First-principles data

Q: What does AM05 give for monoclinic GeSn2N4 (#11) (under uniaxial strain of -2% in the [001] direction) (remark: doubtful)?
A: The harmonic average of the effective mass of holes over crystal directions is 7.045 m_e.

Task: estimate the PET-OMat-S (machine-learned potential) result for rhombohedral ordered GaP0.2As0.8 (#160).
Answer: bulk modulus 63 GPa